{"formula": "InZn5Sc6", "sg": "Cmmm", "xc": "PET-MAD-S 1.6 (machine-learned potential)", "lowest optical phonon at the zone centre (negative if imaginary) [cm⁻¹]": 60.62}
{"formula": "CuNi4Sc", "sg": "F-43m", "xc": "SevenNet-l3i5 (machine-learned potential)", "lowest optical phonon at the zone centre (negative if imaginary) [cm⁻¹]": 105.3}
{"formula": "BiSnCoSb", "sg": "Pm", "xc": "MACE-MPA-0 (machine-learned potential)", "lowest optical phonon at the zone centre (negative if imaginary) [cm⁻¹]": 24.02}
{"formula": "YTiCu6", "sg": "Pmm2", "xc": "SevenNet-l3i5 (machine-learned potential)", "lowest optical phonon at the zone centre (negative if imaginary) [cm⁻¹]": 82.54}
{"formula": "In8N7Sb", "sg": "P-4m2", "xc": "PET-OMAD-S (machine-learned potential)", "lowest optical phonon at the zone centre (negative if imaginary) [cm⁻¹]": 56.67}
{"formula": "TaScBa2O6", "sg": "Pmm2", "xc": "MACE-MPA-0+D3(BJ) (machine-learned potential)", "lowest optical phonon at the zone centre (negative if imaginary) [cm⁻¹]": -61.89}
{"formula": "ordered Hf0.5Zr0.5", "sg": "P-6m2", "case": "+3% (0001) biaxial strain, out-of-plane dimension fixed", "xc": "r²SCAN", "lowest optical phonon at the zone centre (negative if imaginary) [cm⁻¹]": 96.56}
{"formula": "Au2PdTa3", "sg": "P4/mmm", "xc": "GGA-PBEsol", "lowest optical phonon at the zone centre (negative if imaginary) [cm⁻¹]": 65.94}
{"formula": "Mo13Ti3", "sg": "Amm2", "xc": "EAM (force field)", "lowest optical phonon at the zone centre (negative if imaginary) [cm⁻¹]": 145.0}
{"formula": "ScNiO3", "sg": "Pnma", "xc": "PET-OMat-S (machine-learned potential)", "lowest optical phonon at the zone centre (negative if imaginary) [cm⁻¹]": 78.96}
{"formula": "TiSSe", "case": "sheet", "xc": "SevenNet-l3i5 (machine-learned potential)", "lowest optical phonon at the zone centre (negative if imaginary) [cm⁻¹]": 112.2}
{"formula": "Sn3As4", "sg": "P-43m", "case": "pressure: 3 GPa", "xc": "r²SCAN", "lowest optical phonon at the zone centre (negative if imaginary) [cm⁻¹]": 58.24}